When tetragonal Mo3 Si4 in I4/mmm, No. 139 is calculated with r2SCAN meta-GGA, the attenuation length at a wavelength of 30.4 nm from time-dependent DFT is 13.8 nm, the attenuation length at a wavelength of 58.4 nm from time-dependent DFT is 12.1 nm, the R(30.4 nm) from TDDFT is 0.85 % and the R(58.4 nm) from TDDFT is 43.5 %. We ran r2SCAN meta-GGA on the (112) surface of monoclinic In1 Nb1 O6 Sr2 in P2<sub>1</sub>/c, No. 14 (remark: perhaps lowered by a distortion) and found that its specific surface energy is 1.3 J m-2. We ran r2SCAN meta-GGA on the (10-10) surface of hexagonal Ge3 Mn5 in P6<sub>3</sub>/mcm, No. 193 and found that its specific surface energy is 1.4 J m-2. When CuHg2GaSe4 in I-4 (temperature: 300) is calculated with Boltzmann equation in r2SCAN+rVV10, the average phonon linewidth-to-frequency ratio at room temperature from the Boltzmann transport equation with r2SCAN is 5.20 % and the off-diagonal fraction κ<sub>OD</sub>/κ<sub>L</sub> at room temperature (BTE, r2SCAN) is 12.00 %.